Simulation summary

With EAM (force field), we obtain for Co2Ni3Pt4 [C2/m] a shear modulus (Hill average) of 57.23 GPa, a Young's modulus (Hill average) of 157.6 GPa, a highest zone-centre vibration of the computed cell of 247.3 cm⁻¹, a Poisson's ratio (Hill average) of 0.377, a longitudinal speed of sound in a polycrystal of 4.265 km/s and a transverse speed of sound in a polycrystal of 1.898 km/s.
Calculations on the (110) NbTa8 surface [I4/mmm] (t_film = 7.0 Å) with r2SCAN yield a work function of 4.89 eV.
Calculations on Fe3Pt4Ni2 [C2/m] with EAM (force field) yield a bulk modulus of 182 GPa.
Calculations on the (100) surface of Mg2Ru2P [P4/mbm] (6.0 Å film) with HSE06 (remark: doubtful: the k-mesh, or the interpolation on it, may be too coarse) yield a work function of 3.46 eV.
Calculations on 1T-VS2 [P-3m1] with LDA yield a density of states within about 0.4 eV of the Fermi level of 0.699 states/eV per atom and a largest spin moment on one atom of 0.000 μB.
Calculations on a neutral Ba vacancy in BaSrTe2 [P4/mmm] (32-atom cell, from the pure elements) with PBEsol yield a formation energy of 6.10 eV.
With HSE06, we obtain for chromium aluminum carbide [R-3m] a density of states within about 0.4 eV of the Fermi level of 0.246 states/eV per atom, a spin polarisation near the Fermi level of 8.48 % and a largest spin moment on one atom of 2.751 μB.
Calculations on W substituting for Mo (next to 2 Mo and 6 Ta) in Ta5Mo3 [Pmm2] (1 in 12) with optB88-vdW yield a density of states within about 0.4 eV of the Fermi level of 0.880 states/eV per atom.
Calculations on the (100) ThCr2Si2-type Fe2Ge2Tb surface [I4/mmm] (t_film = 5.9 Å) with PBEsol yield a work function of 3.94 eV.
Calculations on Rh2Sn4Zn [R-3m] with PET-OMat-S (machine-learned potential) yield a volume of 21.6 Å³/atom.
With PBEsol+SOC, we obtain for GdInNi2Pd2 [Imm2] a density of states within about 0.4 eV of the Fermi level of 0.693 states/eV per atom, a largest spin moment on one atom of 6.743 μB and a largest orbital moment on one atom, in size of 0.042 μB.
With r2SCAN, we obtain for the (100) Ag3BaIn surface [I4mm] (t_film = 10.0 Å) a surface energy of 0.67 J/m2.
Calculations on a thin (100)-oriented layer of CuHfPd2 (thickness ≈ 8 Å, indexed as {110} in the underlying tetragonal cell, Au substituted for the outermost Cu) with HSE06 yield a work function of 4.26 eV.
With PBEsol, we obtain for neutral V_Mn in Ruddlesden-Popper Mn2O7Sr3 (pure-element reservoirs, 48-atom supercell) (remark: not the ground state; doubtful: the cell isn't fully relaxed) a formation energy of 7.18 eV.
Calculations on neutral Cd_Mg in Cd2Mg2S3Se [Cmmm] (32-atom simulation cell) with DD-RSH-CAM yield a computed widest gap near the Fermi level of 1.403 eV and a computed gap between filled and empty levels of 1.403 eV.
With r²SCAN+D3(BJ), we obtain for PtSe3TeV [Pm] a density of states within about 0.2 eV of the Fermi level of 0.125 states/eV per atom, a spin polarisation near the Fermi level of 16.58 % and a largest spin moment on one atom of 1.304 μB.
Calculations on Er_Mg in B3 magnesium selenide (sublattice concentration 1/27) with LC-ωPBE (remark: doubtful) yield a computed widest gap near the Fermi level of 4.549 eV, a computed gap between filled and empty levels of 4.549 eV and a net spin moment of the cell of 2 μB. In experiments on undoped MgSe (zinc blende, F-43m), the band gap is 4.05 eV (300 K).
With OFR2, we obtain for As_Se (site 3 of 5) in HfSSe5Zr2 [P3m1] (sublattice concentration 1/20) (remark: doubtful: it includes the strain energy of another functional's geometry) a substitution energy of 2.11 eV.
With vdW-DF3-opt1, we obtain for V5Ir4Pt [P4/mmm] (remark: doubtful: it includes the strain energy of another functional's geometry) a formation energy of -0.52 eV/atom.
With PBEsol, we obtain for ScAgGa [Immm] a volume of 17.9 Å³/atom.
With rVV10, we obtain for a two-dimensional structure of Mo3S2Se4 [Cm] (2 monolayers) a computed band gap of 0.91 eV.
Calculations on PdTl2 [I4/mcm] with r²SCAN+SOC yield a density of states within about 0.2 eV of the Fermi level of 0.419 states/eV per atom.
With PBEsol, we obtain for Pd substituting for Au (site 2 of 3) in Y2Au4ZnGa3 [C222] (1 in 12) a substitution energy of -0.51 eV.
Calculations on Ho2PdZn [P4/mmm] with PBEsol yield a density of states within about 0.2 eV of the Fermi level of 3.750 states/eV per atom, a mean Fermi velocity of 0.997 10⁵ m/s, a spin polarisation near the Fermi level of -82.04 % and a largest spin moment on one atom of 3.520 μB.
Calculations on the (001) AlPd2 surface [I4/mmm] (t_film = 14.8 Å) with r²SCAN+rVV10 (remark: doubtful) yield a density of states within about 0.2 eV of the Fermi level of 0.343 states/eV per atom.
Calculations on Hf3Zr2S4Se6 [Cm] with rVV10 yield a lowest optical phonon at the zone centre (negative if imaginary) of 35.82 cm⁻¹.
Calculations on a neutral B interstitial in YRhAu2 [P4/mmm] (32-atom cell, from the pure elements) with r²SCAN+SOC (remark: doubtful: it includes the strain energy of another functional's geometry) yield a formation energy of 1.04 eV.
With GAM, we obtain for Mn_Cu (site 1 of 3) in CoCu5Sn6 [R-3] (sublattice concentration 1/20) (remark: doubtful) a spin polarisation near the Fermi level of -2.63 % and a net spin moment of the cell of 3.774 μB.
Calculations on the (110) AlNbTiW surface [P4mm] (t_film = 11.5 Å) with LDA yield a work function of 4.85 eV.
Calculations on the (110) Te4Ti3 surface [C2/m] (t_film = 10.7 Å) with r2SCAN yield a work function of 4.53 eV.
Calculations on the (100) surface of Cs2CuAuCl6 [I4/mmm] (14.2 Å film) with MS0 yield an ionization energy of 5.81 eV.
Calculations on Ag_Hg in F6GeHg [R-3] (sublattice concentration 1/4) with r²SCAN+D3(BJ)-ATM yield a computed widest gap near the Fermi level of 2.498 eV and a computed gap between filled and empty levels of 0.000 eV.